Calculated properties

tetragonal Pd₃Ga [I4/mmm, no. 139]; PBE; modulus of rigidity 28.3 GPa; Young's modulus 80 GPa
OsB [P-6m2]; r²SCAN; modulus of rigidity 233 GPa; Young's modulus 579 GPa
tetragonal Pd₅TlSb [P4/mmm, no. 123]; r²SCAN; modulus of rigidity 45 GPa; Young's modulus 123 GPa
hexagonal NaSr₂Ni₃ [P6₃/mmc, no. 194]; r²SCAN; modulus of rigidity 13 GPa; Young's modulus 34 GPa
monoclinic Tl₄(SeO₃)(SeO₄) [Cm, no. 8]; r²SCAN+rVV10; modulus of rigidity 9.3 GPa; Young's modulus 25.2 GPa
cubic MgAg₂In [Fm-3m, no. 225]; PBE; modulus of rigidity 21 GPa; Young's modulus 57 GPa
MgNi4Si [Cmmm]; r²SCAN; modulus of rigidity 81 GPa; Young's modulus 209 GPa
tetragonal Li₂(N₃)Cl [P-4m2, no. 115]; PBE; modulus of rigidity 6 GPa; Young's modulus 17 GPa
orthorhombic LaNi₂Al₃ [Cmcm, no. 63]; r²SCAN; modulus of rigidity 61 GPa; Young's modulus 154 GPa
cubic YNiPdIn [F-43m, no. 216]; r²SCAN; modulus of rigidity 36 GPa; Young's modulus 97 GPa
tetragonal Li₂Ti₂WOF₁₄ [I4₁/a, no. 88]; r²SCAN+rVV10; modulus of rigidity 21 GPa; Young's modulus 52 GPa
hexagonal TmAuIn [P-62m, no. 189]; r²SCAN; modulus of rigidity 46 GPa; Young's modulus 118 GPa
tetragonal LuSbTe [P4/nmm, no. 129], ISPIN = 1; r²SCAN; modulus of rigidity 35 GPa; Young's modulus 89 GPa
monoclinic MnB₄ [P2₁/c, no. 14], ISPIN = 1; r²SCAN; modulus of rigidity 258 GPa; Young's modulus 594 GPa
orthorhombic BeSiN₂ [Pmc2₁, no. 26]; r²SCAN; modulus of rigidity 192 GPa; Young's modulus 456 GPa
triclinic CuTcF₆ [P-1, no. 2]; r²SCAN; modulus of rigidity 23 GPa; Young's modulus 57 GPa